Calculated properties

HfS2Br2 (C2/m) by HSE06+D3 -> calculated band gap 2.61 eV
NbMoS4, two-dimensional crystal, biaxial in-plane strain ε = +1% by r2SCAN+rVV10 -> work function 6.22 eV